Computed values

Compound  Symmetry  System  Theory  N(E) within ~0.2 eV of E_F [states/eV per atom]
MoTa2NbC4  Pmmm  -  SG4  0.392
Y2ZrN3  P-3m1  at p = 16 GPa  DFT (PBEsol)  0.178